{"compound": "Si₀.₅Ge₀.₅(100)-(2×1):H surface (initially one H per dimer atom) with HF added at a coverage of 3.3 nm⁻²", "system": "recoil ejection of GeH2 from the surface, entire GeH₂ fragment knocked perpendicularly away from the surface, initially held by 2 Ge–Si bonds with its Ge atom 3.16 Å lower than the highest atom, lateral cell area 1.22 nm², 0 K", "method": "r2SCAN", "remark": "Bader's method divides the host's own bonds unreliably", "Bader partial charge on the recoil germanium atom before it is kicked [e]": 0.33, "mean Bader charge on the bonded Si neighbors before the kick [e]": 0.55}